DFT results

Q: What does DFT-PBEsol give for ordered Ba1.5Sr0.5NBr (Pm)?
A: The avg. distance from Sr to its 3 NNs is 2.681 Å and the avg. distance from Ba to its 3 NNs is 2.745 Å.